DFT results

With CCSD(T)//ωB97X-D3(BJ), we obtain for the gas-phase ion-pair formation e⁻ + TiCl3(SMe) → TiCl2(SMe)⁺ (rearranged) + Cl⁻ + e⁻ (remark: not checked against measurements; some of this molecule's thresholds have a large triples correction) a 0 K thermochemical threshold energy of 8.65 eV. With r2SCAN, we obtain for an In atom (bonded to 5 O; 2.45 Å from the defect) at an O vacancy holding two H (charge +2; as one H on metal and a hydroxyl; the missing O was bonded to 1 In, 1 Ga and 1 Zn; nearest metals Zn at 1.9 Å, In at 2.1 Å, Ga at 2.7 Å, Zn at 3.4 Å and Zn at 3.4 Å) in amorphous InGaZnO4 of low density (5.53 g/cm³) (remark: not checked against measurements; a learned potential made the glass; without the cell's charged background, about 0.2 eV higher per unit of positive charge; with the core hole its sign may differ) an In 1s XPS binding energy shift (initial-state approximation) referenced to the mean of all In sites in the defect-free film of 0.34 eV and an initial-state ΔBE(In 1s) vs. the same atom without the defect of 0.45 eV. Calculations on an intermediate of the gas-phase ligand exchange Cu(dmap)2 + BH3 → CuH(dmap) + BH2OCH(CH2N(CH3)2)(CH3) (doublet, with both the old and the new bonds; dmap: 1-dimethylamino-2-propoxide) with PBE0-D3(BJ)//ωB97X-D3(BJ) (remark: not checked against measurements) yield an enthalpy relative to the separated reactants at 298 K of -152.6 kJ mol⁻¹. Calculations on C at a vacancy trap site in Pd (space group Fm-3m, no. 225) (C adjacent to 5 Pd) with RPBE on rescaled r2SCAN geometries (remark: not checked against measurements; run without spin, though r2SCAN would give the crystal moments; a site further from the vacancy may bind it more) yield a vacancy trapping energy of interstitial carbon neglecting zero-point energy (positive when trapping is favorable) of 0.03 eV and a trapping energy of interstitial carbon at the vacancy (positive if trapping is favourable, including r2SCAN zero-point energy) of 0.02 eV. With r2SCAN, we obtain for a defect pair of a phosphorus substitutional on silicon and a tin substitutional on silicon in α-quartz SiO2 (space group P3221, no. 154) (charge +1, atom: Sn with 4 O at 1.90 to 1.98 Å, part of the defect) a QTAIM atomic charge of Sn in the ground state of 2.54 e. With HSE06 (partly with r2SCAN force constants) + T-matrix and Boltzmann transport, we obtain for a carbon substitutional on magnesium in MgO (charge state -2, 2 unpaired electrons, off-site C resembling a vacancy-interstitial pair, free-carrier scattering neglected, defect concentration 1 × 10²⁰ cm⁻³) (remark: the same calculation in r2SCAN missed its lab check on dopants that give free carriers; the defect's scattering is probably a little low; leaves out scattering by the defect's spin or reorientation) a lattice thermal conductivity suppression (1 − κL/κL,0) at 300 K of 40 % and a 1/κ_defective − 1/κ_pristine at 300 K of 12 m K/kW. Calculations on transition state 2 of the aqueous-phase Y(OH)F(H2O)-OY(OH)2(H2O) + H3PO4 reaction (Y–O scission, cluster model of Y2O3) (3 further explicit waters, etchant at 1 mol/L, a path on which the metal first binds the new group; at this point: Y-O forms) with B3LYP-D4/C-PCM yield a r(Y–O_leaving) of 2.260 Å, a magnitude of the imaginary vibrational frequency of 88 cm⁻¹, an internuclear distance of the nascent Y–O bond of 2.880 Å and an entering group–reaction centre–leaving group angle of 75 deg. Calculations on ZrCl4 adsorbed on fluorinated monoclinic HfO2(-111), with 18.3 F per nm² (coverage 0.76 per nm², intact) with RPBE-D3//r2SCAN+rVV10 (remark: not checked against measurements; partly dissociated, with a bond stretched by over 18%; the surface is metastable, as it has a lower form) yield an energy of adsorption, negative when adsorption is favorable of -0.09 eV. With rev-vdW-DF2, we obtain for PF2 adsorbed on Al/Co-terminated CoAl(110) (remark: this method missed its lab check) an E_form (ref. HF(g), PH3(g), H2(g)) of -2.91 eV. With r2SCAN molecular dynamics, we obtain for the recoil ejection of F from the surface of hydrogen-terminated Si0.5Ge0.5 (100)-(2×1) with singly capped dimer atoms, modified by adding 1.6 × 10¹⁴ cm⁻² of HF (7.8 eV F recoil perpendicular to and away from the surface, site 0.23 Å below the outermost atom, 1 F–Si surface bond, cell area 1.22 nm², 0 K, one run) a kinetic energy of F along the surface normal at t = 6.25 fs of 6.41 eV, a kinetic energy of F along the surface normal at t = 13.4 fs of 4.53 eV, a kinetic energy of F along the surface normal at t = 20.38 fs of 3.26 eV, a kinetic energy of F along the surface normal at t = 30.88 fs of 2.03 eV, a kinetic energy of F along the surface normal at t = 42.88 fs of 1.38 eV and a kinetic energy of F along the surface normal at t = 56.38 fs of 1.05 eV. Calculations on an O atom (bonded to 3 In; 3.35 Å from the defect) at an O vacancy (charge +2; the missing O was bonded to 3 In; nearest metals In at 2.2 Å, In at 2.6 Å, In at 2.7 Å, In at 3.4 Å and In at 3.7 Å) in glassy In2O3 with HSE06 on r2SCAN geometries (remark: such values missed their lab check; a learned potential made the glass; includes a lasting rearrangement of the glass) yield a nuclear quadrupole coupling constant C_Q of ¹⁷O of 5.04 MHz. Calculations on an In atom (bonded to 4 O; to 5 O without the defect; 3.63 Å from the defect) at an O vacancy holding one H (charge +1; as H on metal; the missing O was bonded to 4 In; nearest metals In at 2.1 Å, In at 2.2 Å, In at 2.3 Å, In at 2.6 Å and In at 3.5 Å) in In-Ga-Zn oxide (amorphous, 10:1:1 metal atomic ratio) with r2SCAN (remark: not checked against measurements; a learned potential made the glass; without the cell's charged background, about 0.2 eV higher per unit of positive charge; with the core hole its sign may differ) yield an In 1s XPS binding energy shift (initial-state approximation) referenced to the mean of all In sites in the defect-free film of 0.51 eV and an initial-state ΔBE(In 1s) vs. the same atom without the defect of 0.03 eV. Calculations on CHOH adsorbed on Mo(110) precovered with 1.7 PhEt per nm² (1.75 nm² cell, PhEt: ethylbenzene) with rev-vdW-DF2 (remark: the search may have missed a lower arrangement of the layer) yield an adsorbate net charge from Bader charge analysis of -0.85 e, an adsorption-induced work function change of -0.02 eV and a highest harmonic vibrational frequency of the adsorbate of 3429 cm⁻¹. With PBEsol + transition-state theory with r2SCAN vibrations, we obtain for Al2Ti (space group Cmmm, no. 65) (0.2 at.% off stoichiometry on the Al-rich side, lattice constants a < b) (remark: the same calculation in r2SCAN missed its lab check on diffusion in compounds; a lower path may exist) a diffusion activation energy Q in the a direction at 300 °C for net transport of entire formula units (not tracer diffusion) of 3.03 eV, a lg(D∥a/(cm²/s)) for net, non-tracer transport of complete formula units, T = 100 °C of -43.3, a lg(D∥a/(cm²/s)) for net, non-tracer transport of complete formula units, T = 300 °C of -28.7 and a lg(D∥a/(cm²/s)) for net, non-tracer transport of complete formula units, T = 400 °C of -24.7. Calculations on chromium-doped ZrO2, monoclinic P21/c polymorph, 6.25% cation-site substitution, 1.56% of O sites vacant as compensation (no applied stress, one SQS realization with cell contents Zr30Cr2O63) with HSE06 (remark: not checked against measurements) yield an ε∞ (mean) of 4.50. Calculations on one He atom in OSG network (SiCOH) of composition Si30C10O55H30 with a third as many CH3 groups as silicon atoms (static structure, most stable location in one simulation box, center-to-nearest-atom distance in undisturbed glass: 2.87 Å, shortest contact: He···H 2.88 Å) with r2SCAN+rVV10 (remark: the glass is a bond-switching model) yield a Bader charge on He of -0.01 e, a largest single-atom displacement of the glass network of 0.02 Å and a ΔE_strain of the amorphous host of 0.00 eV.